{"formula": "K3OBr", "sg": "P4/mbm", "xc": "r2SCAN+rVV10", "electron effective mass for density of states calculations [m₀]": 0.39, "effective DOS Nc (T = 300 K) [cm^-3]": 6.1e+18, "gap to the next-higher conduction band [eV]": 1.52, "mh [m₀]": 1.9, "hole DOS mass mdh [m₀]": 5.5, "effective density of states in the valence band at 300 K [cm^-3]": 3.3e+20}
{"formula": "Mn2PtSb6", "sg": "P-31m", "xc": "r2SCAN", "total magnetic moment per atom [μB per atom]": 0.0}
{"formula": "Na2FeRuO6", "sg": "P21/c", "xc": "r2SCAN+U", "Fe atomic magnetic moment μ(Fe) [μ_B]": 3.91, "Ru atomic magnetic moment μ(Ru) [μ_B]": -0.48}
{"formula": "RbYGeS4", "sg": "P21/m", "xc": "r2SCAN+rVV10", "average Bader charge of Rb [e]": 0.85, "average Bader charge of Y [e]": 2.06, "average Bader charge of Ge [e]": 1.41, "average Bader charge of S [e]": -1.08}
{"formula": "HoPt2Si2", "sg": "P4/nmm", "xc": "r2SCAN", "mean Bader basin volume V_Bader of Ho [Å^3]": 15.5, "mean Bader basin volume V_Bader of Pt [Å^3]": 23.5, "mean Bader basin volume V_Bader of Si [Å^3]": 11.2}
{"formula": "BaCaCuF7", "sg": "P21/c", "xc": "r2SCAN", "mean Bader basin volume V_Bader of Ba [Å^3]": 23.8, "mean Bader basin volume V_Bader of Ca [Å^3]": 11.6, "mean Bader basin volume V_Bader of Cu [Å^3]": 7.0, "mean Bader basin volume V_Bader of F [Å^3]": 13.9}
{"formula": "La2Pd6GeB", "sg": "R-3m", "xc": "r2SCAN", "400–700 nm absorption cross section per volume of a sphere in water in the small-particle limit [μm²/μm³]": 19, "700–1350 nm absorption cross section per volume of a sphere in water in the small-particle limit [μm²/μm³]": 7.0}
{"formula": "PdRh5Se8", "sg": "F-43m", "xc": "r2SCAN", "computed VBM–CBM gap [eV]": 0.0}